1. freestanding Hf0.5Zr0.5O2 membrane with (001) faces and 6 cation layers, derived from the monoclinic P21/c polymorph, alternating planes of hafnium and zirconium, uptake of 3 H2O per 27 Å² cell on each face: r2SCAN+rVV10 (remark: not checked against measurements) surface stress component parallel to the 5.11 Å lattice vector (positive = tensile) -1.11 N/m, magnitude of the shear component of the surface stress along the 5.11 Å axis 0.71 N/m